Computed values

| Crystal | Space group | Case | Theory | Remark | Energy stored in the relaxed damage [eV] |
|---|---|---|---|---|---|
| WS2 | - | recoiling W atom, 2H polytype, bonded to 6 S, 150-atom cell at 0 K, at r2SCAN+rVV10's lattice, kicked along [-0.32 1 -0.68 -0.47], 16° from pointing at a bonded neighbour, on a line that passes 0.7 Å from the S atom 2.3 Å ahead, one trajectory after a recoil of 18.8 eV | PBEsol on r2SCAN geometries | not checked against measurements | 9.26 |
| Si₂N₂O | - | recoiling Si atom, sinoite structure with axes ordered c < b < a, struck atom with 3 N and 1 O neighbours, 200-atom supercell at 0 K, kicked along [-1 -0.34 0.94], 36° from pointing at a bonded neighbour, on a path that misses the N atom 3.8 Å ahead by 0.9 Å, one trajectory after a 32.6 eV recoil | r2SCAN | not checked against measurements; run without spin, though a magnetic state lies lower | 15.86 |
| GaSb | F-43m | recoiling Sb atom, bonded to 4 Ga, 144-atom cell at 0 K, kicked about 3° off [111], 68° from pointing at a bonded neighbour, on a line that passes 2.3 Å from the Ga atom 4.5 Å ahead, one trajectory after a recoil of 11.9 eV | PBEsol on r2SCAN geometries | not checked against measurements | 2.61 |